* Ru(0001)-(2×2) with 0.25 ML of O in hcp sites, surface Ru atom (bonded to 9 Ru, and to N of the adsorbate; 1.2 Å below the adsorbate-free surface's top heavy atom) beside reacted N2O (split into N2 (on Ru) and O (on Ru)), adsorption density 0.99 nm⁻²: PBEsol ΔSCF on r2SCAN+rVV10 geometries (remark: other products may be lower) Ru 3d5/2 binding energy (referenced to the Fermi level, calibrated to one measured line) 279.84 eV, Ru 3d5/2 chemical shift referenced to the substrate's own Ru 3d5/2 line -0.15 eV